{"formula": "the aqueous cleavage of the Si-O bond of Si(OSiH3)F2-OSiH3 (a cluster model of SiO2) by H2F3⁻", "case": "3 further explicit waters, etchant at 1 mol/L, an alternative to the lowest path found, associative path", "xc": "r²SCAN-D4/SMD//B3LYP-D4", "remark": "this method missed its lab check", "ΔG‡ at 25 °C (maximum rise in G from the reactants or any prior minimum) [kJ/mol]": 28.7}
{"formula": "aqueous cleavage of the Si-H bond of Si-H at a corner of a ten-atom cage cut from silicon and capped with H, as on a (111) face (a cluster model of silicon) by water", "case": "3 further explicit waters, in pure water, associative path", "xc": "ωB97M-V/SMD//B3LYP-D4", "remark": "this method missed its lab check", "ΔG‡ at 25 °C (maximum rise in G from the reactants or any prior minimum) [kJ/mol]": 148.5, "log10 of the per-bond transition state theory rate in s⁻¹ at 25 °C in pure H2O": -13.2}